{"formula": "(010)-oriented ZrSiC2 surface", "sg": "#26", "case": "12.5 Å thick layer", "xc": "DFT-PBE", "work function [eV]": 3.34}
{"formula": "Ag6InSn", "sg": "Pmm2", "case": "Mg substituting for In, 1 in 4", "xc": "r²SCAN+rVV10", "substitution energy [eV]": -0.71}
{"formula": "Y2Sc2AlN5", "sg": "#160", "xc": "DFT-PBEsol", "lattice constant a [Å]": 3.231, "lattice constant c [Å]": 39.29}
{"formula": "HfSnSe4", "sg": "C2/m", "case": "sheet, 1 layer", "xc": "DFT-r2SCAN", "electron affinity [eV]": 5.19}
{"formula": "Ga6TeSe5", "sg": "#8", "case": "neutral Ga-site vacancy (site 6 of 6), 36-atom supercell", "xc": "PBE+D3(BJ)", "mean outward shift of the defect site's first shell of neighbours [Å]": -0.341, "largest shift of a host atom [Å]": 1.185}
{"formula": "In2GaSe3", "sg": "#1", "case": "isolated sheet, number of layers: 1", "xc": "r²SCAN+D3(BJ)", "electron affinity [eV]": 4.00}
{"formula": "SnSi3O8", "sg": "#65", "xc": "DFT-r2SCAN", "lattice constant a [Å]": 6.021, "lattice constant b [Å]": 6.212, "lattice constant c [Å]": 5.658}
{"formula": "NaLi5", "sg": "#189", "xc": "DFT (LDA)", "resistivity times mean free path, ρλ (along c) [10⁻¹⁶ Ω m²]": 11.02}